KNaSrCaI$_{6}$ [R3] | rMS-RPBEl | calculated minimum direct band gap 4.904 eV
Pb$_{4}$PBiS [I4mm], at p = 1 GPa | HSE06 hybrid DFT (remark: doubtful) | calculated minimum direct band gap 0.413 eV
C4H9NO2Se [P-1], +1% uniaxial strain along [010] | rVV10 | calculated minimum direct band gap 3.711 eV
C$_{6}$H$_{8}$Te$_{4}$ [P1], at p = 4 GPa | evGW0@PBEsol | calculated minimum direct band gap 1.362 eV